Simulation summary

According to r2SCAN, NaAgZnCdIn2S6 (space group Pm) has a harmonic average of the effective mass of holes over crystal directions of 0.637 m_0 and a ΔH_mix relative to NaAgCd2In2S6 (Pm) and NaAgZn2In2S6 (Pm) of 1.741 meV atom⁻¹.
At the TASK level, a (1 1 0)-oriented surface of HfNH (space group F-43m) (film thickness 8.7 Å) shows a theoretical band gap Eg of 2.6 eV.